Simulation summary

formula  case  theory  remark  result
amorphous In-Zn oxide (In:Zn = 1:2)  O atom (neighbours Zn at 1.96 Å (which has 4 O), Zn at 2.09 Å (4 O), Zn at 2.10 Å (4 O), In at 2.21 Å (5 O); 3.03 Å from the defect) at an O vacancy (charge +2; the missing O was bonded to 4 Zn; nearest metals Zn at 2.0 Å, Zn at 2.4 Å, Zn at 2.8 Å, Zn at 2.8 Å and Zn at 3.1 Å), 1 eV broadening, energy scale calibrated to ZnO's measured peak  r²SCAN with half a core hole  not checked against measurements; a learned potential made the glass; includes a lasting rearrangement of the glass  peak cross-section of the O K-edge absorption (1st of 4 peaks) 1.21 Mb; peak cross-section of the O K-edge absorption (2nd of 4 peaks) 0.99 Mb; peak cross-section of the O K-edge absorption (3rd of 4 peaks) 0.49 Mb; peak cross-section of the O K-edge absorption (4th of 4 peaks) 0.50 Mb
amorphous In-Ga-Zn oxide (In:Ga:Zn = 2:1:1)  O atom (neighbours Ga at 1.81 Å (which has 4 O), In at 2.08 Å (6 O)), defect-free, quenched sample 8, 1 eV broadening, energy scale calibrated to ZnO's measured peak  r²SCAN with a full core hole  not checked against measurements; a learned potential made the glass  peak cross-section of the O K-edge absorption (1st of 3 peaks) 1.02 Mb; peak cross-section of the O K-edge absorption (2nd of 3 peaks) 0.86 Mb; peak cross-section of the O K-edge absorption (3rd of 3 peaks) 0.48 Mb